Calculated properties

- H-decorated O vacancy near the interface of amorphous HfO2 on amorphous InGaZnO4, a-HfO2 side of interface 1, d = 5.7 Å: hybrid DFT (HSE06) (remark: one site in one model; a lower structure may be missing; the passivant doesn't stay bonded at the defect; includes a wider rearrangement of the stack; not checked against measurements) binding energy (positive if bound) relative to interstitial H 5.6 Å into the amorphous HfO2 (Fermi level at the VBM of amorphous InGaZnO4) 0.13 eV, binding energy (positive if bound) relative to interstitial H 5.6 Å into the amorphous HfO2 (Fermi level at mid-gap of amorphous InGaZnO4) 0.13 eV, binding energy (positive if bound) relative to interstitial H 5.6 Å into the amorphous HfO2 (Fermi level at the CBM of amorphous InGaZnO4) 0.13 eV
- O DB (two Hf backbonds) + H near the a-HfO2/ML-WS2 interface, a-HfO2 side of interface 1, d = 1.2 Å: r2SCAN+rVV10 (remark: one site in one model; a lower structure may be missing; not checked against measurements) binding energy (positive if bound) relative to interstitial H 5.6 Å into the amorphous HfO2 (Fermi level at the VBM of monolayer WS2) 0.36 eV, binding energy (positive if bound) relative to interstitial H 5.6 Å into the amorphous HfO2 (Fermi level at mid-gap of monolayer WS2) 0.36 eV, binding energy (positive if bound) relative to interstitial H 5.6 Å into the amorphous HfO2 (Fermi level at the CBM of monolayer WS2) 0.36 eV